DFT results

SevenNet-l3i5 (machine-learned potential) predicts that AlBP2 [P3m1] has a volume per atom of 15.7 Å³/atom. PBEsol+D3 predicts that Hg2ZnSeTe2 [I-4m2] has a volume per atom of 29.4 Å³/atom.